Calculated properties

r2SCAN+rVV10 run on Fe₂Rb₃Se₄ (Pnma) finished: CBM effective mass = 7.90 m_0
r2SCAN run on S₂Sr (I4/mcm) finished: CBM effective mass = 0.57 m_0
r2SCAN+rVV10 run on AsCeNSn (R3̄m) finished: CBM effective mass = 18.00 m_0
r2SCAN run on AcO₈PaSi₂ (I4̄m2) finished: CBM effective mass = 20.00 m_0
r2SCAN run on CCl₁₄Zr₆ (Cmce) finished: CBM effective mass = 7.90 m_0
r2SCAN run on Co2CrS4 (Imma) finished: CBM effective mass = 1.30 m_0
r2SCAN run on CuSiF6 (P-1) finished: CBM effective mass = 18.00 m_0
r2SCAN run on AgScZrS4 (Imma) finished: CBM effective mass = 0.46 m_0